First-principles data

compound & symmetry & method & modulus of elasticity in shear [GPa] & modulus of elasticity in tension [GPa] & Poisson's coefficient ν & density ρ [g/cm3] & bulk modulus [GPa] & AU \\
\hline
tetragonal La₈SiBi₅ & I4̄ & r²SCAN+rVV10 & 27.9 & 70.5 & 0.26 & 7.79 & 49.2 & 0.34 \\